Within transition-state theory on optB88-vdW//r2SCAN+rVV10, the reaction Hf(NEtMe)4 → C12H31HfN4* + H* (by C-H scission; Hf(NEtMe)4 = tetrakis(ethylmethylamido)hafnium) at a full inhibitor layer of (dimethylamino)trimethylsilane (bound by SiMe3(NMe2) → SiC5H14N* + ½ H2; 2.0 per nm²) on clean tungsten (110) surface (A = 1.48 nm², P = 10 Pa) (remark: not checked against measurements; its electronic state is in doubt; the inhibitors move aside, over an unknown barrier; with estimated vibrations) is found to have an Arrhenius activation energy of the surface reaction starting from the adsorbed state at 250 °C of 1.21 eV and a log10 of the rate constant from the adsorbed state in s⁻¹ at 250 °C of -2.2.
Within harmonic transition-state theory on rev-vdW-DF2, SiF3CH3 dissociation into CH3 and SiF3 on the Si-terminated (011) surface of PtSi (lattice axes b < a < c) (remark: this method missed its lab check on barriers) is found to have a log₁₀ of the forward rate constant kf (s⁻¹) at 200 °C of -5.6, a log₁₀ of the forward rate constant kf (s⁻¹) at 300 °C of -2.6, a log₁₀ of the forward rate constant kf (s⁻¹) at 400 °C of -0.5, a log10(k_rev/s⁻¹) at 300 °C, per site at unit coverages of -11.4 and a log10 of the reactive sticking coefficient at 300 °C of -15.8.